crystal & system & functional & remark & segregation energy ΔE$_{seg}$ from a bulk Mo substitutional site (negative if bound) [eV] \\
\hline
Al at a Σ = 19 (116)[1-10] symmetric tilt GB in body-centred cubic Mo & Mo-site substitution, d = 3.8 Å from the GB plane, GB area per solute 0.61 nm² & r2SCAN & this method missed its lab check & -0.11 \\